DFT results

Q: What does r2SCAN+rVV10 give for Hf(NO3)4 adsorbed on a-Al2O3 slab with 7.2 surface OH per nm² (cell footprint 1.11 nm²) (remark: includes a surface proton's move; one patch of a glass that a learned potential made; the slab has a lower form)?
A: The shift in the slab cell's dipole moment caused by adsorption (positive end towards vacuum counted as positive) is -0.63 e Å, the zero-point energy correction to the adsorption energy is 0.12 eV and the harmonic adsorption entropy at 250 °C and 1 bar is -231 J/(mol K).

Q: What does DFT-PBEsol give for interstitial Cu at the Σ5 (310)[001] symmetric tilt grain boundary in diamond-cubic Si (in charge state +1, with 0.94 nm² of boundary area per solute atom) (remark: not checked against measurements; no finite-size charge correction)?
A: The segregation energy at the most stable site, relative to an interstitial site in bulk Si (negative = favorable segregation) is -0.36 eV.

Task: estimate the ωB97M-V//ωB97X-D3(BJ) result for gaseous AlMe(acac)⁻ (anion of: (acetylacetonato)(methyl)aluminium) (remark: a ground state's spin is unsure).
Answer: lowest-energy spin multiplicity 3

Q: What does B2GP-PLYP-D3(BJ)//ωB97X-D3(BJ) give for the gas-phase dissociation Mo(O)Et → MoO + C2H5 (remark: not checked against measurements)?
A: The bond dissociation energy (BDE) at 0 K is 2.74 eV.

Q: What does r2SCAN-D4//ωB97X-D3(BJ) give for gaseous MoCpMe(CO) (name: carbonyl(cyclopentadienyl)(methyl)molybdenum) (remark: not checked against measurements; a ground state's spin is unsure)?
A: The vertical ionisation energy (VIE) is 6.99 eV, the adiabatic ionisation energy is 6.29 eV, the EA_v is 1.01 eV and the EA_ad is 1.23 eV.

Q: What does CCSD(T)//PBE0-D3(BJ) give for the gas-phase reaction SiF4 + NH3 → SiF3(NH2) + HF?
A: The ΔrH(298 K) is 68.6 kJ/mol.

Q: What does HSE06 (relaxed in HSE06) give for one F atom replacing one O atom in a-Ga2O3 (O site, d(Ga–O) = 1.83, 1.90, 1.93 Å in the defect-free cell) (remark: a learned potential made the glass; not checked against measurements; one site in one model; includes a lasting rearrangement of the glass)?
A: The transition level ε(+1/-1) measured down from the CBM is 0.03 eV.

Task: estimate the ωB97X-D3(BJ) result for gaseous La(OMe)2 (name: dimethoxolanthanum).
Answer: center-to-ligand La-O separation 2.147 Å and angle between two La–O bonds 113 deg

Task: estimate the ωB97M-V//ωB97X-D3(BJ) result for gaseous Ni(MeCp)H (name: hydrido(methylcyclopentadienyl)nickel) (remark: the singlet is spin-contaminated, so the true gap is probably about twice this).
Answer: singlet–triplet splitting ΔEST (singlet minus triplet, no ZPE) 0.41 eV

Q: What does r2SCAN+rVV10 give for AlMe3 adsorbed on amorphous SiO2 with 4.1 F per nm² (coverage 0.69 per nm², intact) (remark: not checked against measurements; one small patch, and a learned potential made the glass; counts from the monomer, though the vapour can be largely dimers; the surface is metastable, as it has a lower form; at best metastable, as a reacted form is lower in r2SCAN+rVV10)?
A: The adsorption energy, negative when adsorption is favourable is -0.59 eV.

Task: estimate the RPBE//r2SCAN+rVV10 result for the reaction HfCp(NMe2)3 → C11H22HfN3* + H* (by C-H scission; HfCp(NMe2)3 = (cyclopentadienyl)tris(dimethylamido)hafnium) on Ru(0001)-(1×1)-H with H in fcc sites (cell footprint 1.01 nm²) (remark: r2SCAN+rVV10 missed its lab check on barriers; a lower, reacted state exists).
Answer: activation barrier relative to the adsorbed state 1.23 eV

Q: What does B2GP-PLYP-D3(BJ)//ωB97X-D3(BJ) give for the gas-phase ion-pair formation e⁻ + ZnMe(StBu) → Zn(StBu)⁺ + CH3⁻ + e⁻ (remark: not checked against measurements)?
A: The reaction threshold energy from thermochemistry at 0 K is 10.58 eV.

Task: estimate the DFT-HSE06 result for Rh on Hf's site in monoclinic HfO2 (P21/c) (net spin 3 μB at charge +2 and 2 μB at charge +1) (remark: the same atoms are lower as another defect; the spin is unsure; the host also self-traps holes; such energies were too low in their lab check).
Answer: Franck-Condon photoionization energy for hole release from charge +2 1.49 eV

Q: What does HSE06 on r2SCAN geometries give for an In atom (bonded to 6 O; 2.83 Å from the defect) at interstitial H (charge +1; as a hydroxyl; nearest metals Zn at 2.4 Å, In at 2.6 Å, Ga at 2.6 Å, In at 2.8 Å and In at 2.9 Å) in melt-quenched amorphous InGaZnO4 (quench rate 270 K/ps) (remark: such values missed their lab check, which had only other elements; a learned potential made the glass)?
A: The ¹¹⁵In C_Q is 409 MHz.

Q: What does r2SCAN+rVV10 give for a free-standing (112) slab of tetragonal (P42/nmc) Hf0.5Zr0.5O2 with 5 cation layers (indices defined for lattice constants 3.6, 3.6, 5.2 Å, hafnium and zirconium occupying alternate planes, nothing adsorbed) (remark: not checked against measurements; the film left that phase as it relaxed, and what it became depends on the search)?
A: The average bond length d_avg in cation layer 1 from the surface (mean of both sides of the slab) is 2.092 Å, the average bond length d_avg in cation layer 2 from the surface (mean of both sides of the slab) is 2.114 Å and the average bond length d_avg in cation layer 3 from the surface (mean of both sides of the slab) is 2.187 Å.

Task: estimate the RPBE//rev-vdW-DF2 result for the MoO2(NH2)(ad) → MoO(NH)(OH)(ad) step on the Mo/N termination of β-Mo2N(001).
Answer: intrinsic activation energy of the surface step, from the adsorbed reactant 1.63 eV

Task: estimate the LAK on r2SCAN geometries result for an In atom (neighbours O at 2.02, 2.10, 2.16, 2.18 and 2.20 Å; nearest metal Ga at 3.04 Å; 3.14 Å from the defect) at interstitial H (charge 0; as H on metal; nearest metals Zn at 1.8 Å, Ga at 2.6 Å, Zn at 2.8 Å, In at 2.8 Å and In at 3.1 Å) in In-Ga-Zn oxide (amorphous, 4:2:3 metal atomic ratio) (remark: a learned potential made the glass; the structure isn't a minimum in HSE06; the isotropic part lacks core polarization; this form is never the stable one in HSE06).
Answer: Fermi contact term for ¹¹⁵In -36.2 MHz, ¹¹⁵In hyperfine interaction along the principal axis of weakest coupling -35.2 MHz, ¹¹⁵In hyperfine interaction along the principal axis of second-strongest coupling -35.5 MHz and principal ¹¹⁵In hyperfine coupling constant of greatest magnitude -37.9 MHz

Q: What does DFT-PBEsol give for wurtzite AlN with 4.17% B and 4.17% Gd on the cation sublattice (zero stress, one Al44B2Gd2N48 special quasirandom structure (SQS)) (remark: not checked against measurements)?
A: The lattice parameter a is 3.120 Å and the c-axis lattice constant is 4.989 Å.

Q: What does harmonic transition-state theory on optB88-vdW//rev-vdW-DF2 give for the reaction CH3NCH* → CH2NCH* + H* on Ru/Si-terminated CsCl-type RuSi(110) (remark: the same calculation in rev-vdW-DF2 missed its lab check on barriers)?
A: The log10 kf(200 °C) in s⁻¹ is -1.2, the log10 kf(300 °C) in s⁻¹ is 1.1, the log10 kf(400 °C) in s⁻¹ is 2.6 and the log10 of the reverse rate constant in s⁻¹ at 300 °C, per site at unit coverages is 6.7.

Task: estimate the HSE06 on r2SCAN geometries result for a Zn atom (neighbours O at 1.90, 1.92 and 1.94 Å; nearest metal Ga at 2.69 Å; 5.12 Å from the defect) at an O vacancy holding one H (charge 0; as H on metal; the missing O was bonded to 3 In and 1 Ga; nearest metals In at 2.2 Å, Ga at 2.5 Å, In at 2.7 Å, In at 2.9 Å and Zn at 3.4 Å) in In-Ga-Zn oxide (amorphous, 5:1:6 metal atomic ratio) (remark: a learned potential made the glass; it may ionize in a larger cell; this form is never the stable one in HSE06).
Answer: atomic s spin population ρs in the PAW sphere 0.036 electrons, p component of the local spin magnetization in the PAW sphere 0.052 electrons and d-orbital spin population in the atom's PAW sphere 0.017 electrons

Task: estimate the DFT-r2SCAN result for Au migration by the interstitial mechanism in monoclinic ZrO2 (P21/c) (path: the lowest for long-range travel within one plane, charge +3) (remark: not checked against measurements).
Answer: diffusion barrier 3.76 eV

Task: estimate the ωB97X-D3(BJ) result for gaseous TaClBr⁺ (triplet, cation of: bromochlorotantalum).
Answer: Hirshfeld atomic charge of Ta 0.86 e, Hirshfeld atomic charge of Cl 0.04 e, Hirshfeld atomic charge of Br 0.10 e, Hirshfeld spin population on the Ta atom 1.93, Hirshfeld spin population on the Cl atom 0.04 and Hirshfeld spin population on the Br atom 0.03

Q: What does r2SCAN+rVV10 give for a free-standing (101) film of 6 cation layers cut from tetragonal (P42/nmc) HfO2 (indexed on a 3.6 × 3.6 × 5.2 Å cell, bare, doped with 1 Al for Hf and 1 F for O per 45 Å² cell, dopants in the second cation layer) (remark: not checked against measurements; the doped film is only metastable)?
A: The solution energy (taking up corundum and HF and giving off monoclinic HfO2 and H2O) is -0.156 eV per Al and the dopant-induced shift in the vacuum-level step ΔE_vac (dopant side minus far side) is -0.60 eV.

Q: What does HSE06-D3(BJ)//r2SCAN+rVV10 give for the reaction O-H* + Ru(tmm)(CO)3 → O-Ru(CO)3(tmm·H)* (Ru(tmm)(CO)3 = tricarbonyl(trimethylenemethane)ruthenium) at a full inhibitor layer of 3-hexyne (bound by hexyne + H* → C6H11*; 2.8 per nm²) on native copper oxide modeled as Cu2O(100) with 5.6 bridging OH nm⁻² (cell footprint 1.43 nm²) (remark: not checked against measurements)?
A: The ΔE‡ relative to the separated reactants is 2.76 eV, the activation barrier relative to the adsorbed state is 3.25 eV, the shift of the transition-state energy by the inhibitor, inhibited less uninhibited surface, each at its best site is 2.45 eV and the final-state energy with products adsorbed, relative to reactants at infinite separation is 2.07 eV.